Calculated properties

amorphous oxide with a metal composition of In:Ga:Zn = 5:1:3, O atom (neighbours Ga at 1.88 Å (which has 5 O), Zn at 1.90 Å (3 O), In at 2.22 Å (6 O), In at 2.51 Å (6 O); 3.14 Å from the defect) at an O vacancy holding one H (charge +1; as H on metal; the missing O was bonded to 1 Ga and 2 Zn; nearest metals Ga at 1.8 Å, Zn at 2.0 Å, Zn at 2.3 Å, Zn at 2.9 Å and Zn at 3.2 Å) by r2SCAN (remark: not checked against measurements; a learned potential made the glass; without the cell's charged background, about 0.2 eV higher per unit of positive charge; with the core hole its sign may differ) → ΔEB(O 1s, initial state) with respect to the pristine-film O average 0.37 eV, O 1s binding energy shift in the initial-state approximation, relative to the same atom without the defect 0.41 eV